Computed values

formula	symmetry	system	functional	remark	lattice thermal conductivity at 200 K [W/(m K)]	lattice thermal conductivity at 400 K [W/(m K)]	lattice thermal conductivity at 600 K [W/(m K)]
corundum-type Ga2O3	-	B_{Ga} defect, charge +4, B relaxed off the site, no free-carrier scattering, 1e20 defects/cm³, averaged over directions	PBEsol (partly with r2SCAN force constants) + T-matrix and Boltzmann transport	the same calculation in r2SCAN missed its lab check on dopants that give free carriers; the defect's scattering is probably a little low; rough, as an atom is too loosely held to be harmonic	12.1	7.26	5.37
wurtzite AlN	P6_3mc	C_{N} defect, charge +5, C relaxed off the site, like an interstitial beside a vacancy, no free-carrier scattering, 1e20 defects/cm³, averaged over directions	HSE06 (partly with r2SCAN force constants) + T-matrix and Boltzmann transport	the same calculation in r2SCAN missed its lab check on dopants that give free carriers; the defect's scattering is probably a little low; the force constants are rough	134	78.1	59.1
monoclinic ZrO2	-	Fe_{i} defect, charge +3, 3 unpaired electrons, no free-carrier scattering, 1e20 defects/cm³, averaged over directions	r2SCAN + T-matrix and Boltzmann transport	this method missed its lab check on dopants that give free carriers; the defect's scattering is probably a little low; leaves out scattering by the defect's spin or reorientation; the host's anharmonic force constants fit less well than usual	12.4	6.86	4.97
diamond cubic Si	Fd-3m	Rh on Si's site, neutral, 1 unpaired electron, 1e20 defects/cm³	r2SCAN + T-matrix and Boltzmann transport	this method missed its lab check; leaves out scattering by the defect's spin or reorientation; rough, as its electronic state depends on the k-points	62.8	40.6	30.8
monoclinic HfO2	P21/c	As on O's site, threefold O site, charge +1, As relaxed off the site, like an interstitial beside a vacancy, no free-carrier scattering, 1e20 defects/cm³, averaged over directions	HSE06 (partly with r2SCAN force constants) + T-matrix and Boltzmann transport	the same calculation in r2SCAN missed its lab check on dopants that give free carriers; the defect's scattering is probably a little low; the host's anharmonic force constants fit less well than usual	13.0	7.43	5.40
AlSb	F-43m	H on Sb's site, neutral, H relaxed off the site, like an interstitial beside a vacancy, 1e20 defects/cm³	r2SCAN + T-matrix and Boltzmann transport	this method missed its lab check; rough, as an atom is too loosely held to be harmonic	14.0	9.64	7.63
rutile GeO2	P4_2/mnm	vacant O lattice site, neutral, 1e20 defects/cm³, averaged over directions	r2SCAN + T-matrix and Boltzmann transport	this method missed its lab check; a lower structure may have been missed; this charge state may not be the stable one	55.1	28.1	19.1
ZnInGaO4	R3m	K_{In} defect, ordered model, charge -2, no free-carrier scattering, 1e20 defects/cm³, averaged over directions	r2SCAN + T-matrix and Boltzmann transport	this method missed its lab check on dopants that give free carriers; the defect's scattering is probably a little low; the real, disordered material conducts heat much less well	33.7	15.1	9.73
zinc-blende InAs	F-43m	Bi_{As} defect, neutral, 1e20 defects/cm³	PBEsol (partly with r2SCAN force constants) + T-matrix and Boltzmann transport	the same calculation in r2SCAN missed its lab check; the host's gap nearly or wholly closes in this functional	17.2	9.16	6.07
zinc-blende InP	-	C_{In} defect, charge -1, C relaxed off the site, no free-carrier scattering, 1e20 defects/cm³	HSE06 (partly with r2SCAN force constants) + T-matrix and Boltzmann transport	the same calculation in r2SCAN missed its lab check on dopants that give free carriers; the defect's scattering is probably a little low; rough, as its electronic state depends on the k-points	29.0	17.2	12.6
wurtzite BeO	P63mc	P on Be's site, charge +1, no free-carrier scattering, 1e20 defects/cm³, averaged over directions	HSE06 (partly with r2SCAN force constants) + T-matrix and Boltzmann transport	the same calculation in r2SCAN missed its lab check on dopants that give free carriers; the defect's scattering is probably a little low; from a small supercell, whose images affect the defect strongly	134	107	84.3
beta-Si3N4	-	Zn_{i} defect, neutral, 1e20 defects/cm³, averaged over directions	PBEsol (partly with r2SCAN force constants) + T-matrix and Boltzmann transport	the same calculation in r2SCAN missed its lab check; this method makes the pure crystal's conductivity far too high; rough, as an atom is too loosely held to be harmonic	136	72.7	49.6